With HSE06 ΔSCF on r2SCAN+rVV10 geometries, we obtain for a surface Al atom (bonded to 5 O, and to O of the adsorbate; 1.9 Å below the adsorbate-free surface's top heavy atom) beside intact adsorbed Si(OEt)4 on amorphous Al2O3 with a surface OH density of 7.2 nm⁻² (adsorbed at an areal density of 0.45/nm²) (remark: its lab check passed, but had no case like this; one small patch, and a learned potential made the glass; the surface is metastable, as it has a lower form; its calibration, in a metal, may not carry over) a core-level Al 2p3/2 binding energy (from the vacuum level of the adsorbate-free surface, calibrated to one measured line) of 79.93 eV.

Calculations on a surface Al atom (bonded to 6 Al, and to Cl of the adsorbate; 0.3 Å above the adsorbate-free surface's top heavy atom; one of 4 alike) beside intact adsorbed MoCl5 on Al(111) (clean surface) (adsorbed at an areal density of 0.91/nm²) with r2SCAN ΔSCF on r2SCAN+rVV10 geometries (remark: its lab check passed, but had no case like this; may be in another magnetic state) yield a core-level Al 2p3/2 binding energy (from the Fermi level, calibrated to one measured line) of 72.46 eV, a core-level Al 2p3/2 binding-energy shift (relative to the substrate's own line) of -0.19 eV, an initial-state part of the Al 2p3/2 shift (relative to the substrate's own line) of 0.47 eV and a final-state (screening) part of the Al 2p3/2 shift (relative to the substrate's own line) of -0.66 eV.

With PBEsol ΔSCF on r2SCAN+rVV10 geometries, we obtain for a surface Al atom (bonded to 3 N and F; 1.8 Å below the adsorbate-free surface's top heavy atom) beside intact adsorbed pyridine on AlN(0001) slab with three F adatoms per four first-layer Al atoms (adsorbed at an areal density of 1.00/nm²) (remark: its lab check passed, but had no case like this; the slab has an unscreened polarization field; the slab's own field lowers the top's lines by roughly 0.55 eV against the substrate's; its calibration, in a metal, may not carry over; a bond of the surface opens) a core-level Al 2p3/2 binding energy (from the vacuum level of the adsorbate-free surface, calibrated to one measured line) of 80.60 eV.